First-principles data

According to r2SCAN+D3(BJ)-ATM, In2Ir2Sr in P4/nmm has a density of states within about 0.4 eV of the Fermi level of 0.391 states/eV per atom.

At the HSE03 level, YbFe4Ge2 in P42/mnm shows a density of states within about 0.4 eV of the Fermi level of 0.605 states/eV per atom, a spin polarisation near the Fermi level of -35.58 % and a largest spin moment on one atom of 2.835 μB.

At the PBEsol level, an AlAuCaSr(010) slab in Amm2 (d_slab = 6.5 Å) (remark: doubtful) shows a density of states within about 0.2 eV of the Fermi level of 0.914 states/eV per atom.

According to rev-vdW-DF2, NbPtS2Te2 in P1 (remark: doubtful: it relaxed to a cell whose proportions differ from the given one's by over 8%) has a volume of 22.5 Å³ per atom.

At the rSCAN level, a sheet of Ge2Te3 shows a density of states within about 0.4 eV of the Fermi level of 0.419 states/eV per atom.

At the PBEsol level, a 2D slab of AsO3Sb shows an electron affinity of 2.07 eV.

According to r2SCAN, the (10-10) surface of Mn3Ga in P63/mmc (4.4 Å film) (remark: not the ground state; doubtful: the cells may be in different spin or electronic states, so their differences needn't come from the stated change) has a net moment of 2.42 μB per atom.

According to LDA, Nb3Co3GeSi2 in P-6 has a density of states within about 0.4 eV of the Fermi level of 0.888 states/eV per atom and a largest spin moment on one atom of 0.000 μB.

At the PBEsol level, neutral antisite P on the In sublattice (PIn) (site 2 of 2) in Al2As3In2P in P3m1 (32-atom host supercell, chemical potentials taken from the elemental phases) shows a defect formation energy of 1.71 eV.

According to r2SCAN+SOC, a neutral Zn vacancy (VZn) (site 3 of 3) in AlY6Zn5 in Cmmm (36-atom simulation cell) has a density of states within about 0.4 eV of the Fermi level of 0.760 states/eV per atom.

According to HSE06, a neutral Ag interstitial in Sc3Ag4Ge2 in P31m (27-atom cell, from the pure elements) (remark: doubtful: it includes the strain energy of another functional's geometry) has a defect formation energy of 2.79 eV.

At the r2SCAN level, a Cu2V3(001) slab in I4/mmm (d_slab = 13.7 Å) shows a work function of 4.60 eV.

At the r2SCAN level, N3PRu2 in Pm shows a volume of 10.4 Å³ per atom.

At the HISS level, a thin (110)-oriented layer of As2Cs2Ga2O (film thickness ~8 Å, plane indexed on the ordered lattice, Tl replacing the outermost Cs atoms) shows an ionization potential of 5.10 eV.

At the r2SCAN level, a CuRbTe3(001) slab in C2/c (d_slab = 3.8 Å) shows a surface energy of 0.23 J/m².

At the N12 level, Ir5V3 in Amm2 shows a density of states within about 0.4 eV of the Fermi level of 0.902 states/eV per atom.